Calculations on tetragonal ZrNiRhGa [I-4m2] with DFT-r2SCAN yield a quadrupole coupling size (Ni) of 19.7 MHz, a highest NQR line (Ni) of 9.87 MHz, a field gradient Vzz (Rh) of -5.28 ×10²¹ V/m², a field gradient's asymmetry (Rh) of 0.00, a field gradient Vzz (Ga) of 2.25 ×10²¹ V/m² and a field gradient's asymmetry (Ga) of 0.00.
Calculations on HgZnS2 [Pna21] with DFT-r2SCAN yield an electrons per atom (filled shells, Hg 5d) of 10, a band centre from the valence band top (filled shells, Hg 5d) of -6.32 eV, an electrons per atom (filled shells, Zn 3d) of 10, a band centre from the valence band top (filled shells, Zn 3d) of -6.25 eV, an electrons per atom (filled shells, S 3p) of 5.1 and a band centre from the valence band top (filled shells, S 3p) of -2.63 eV.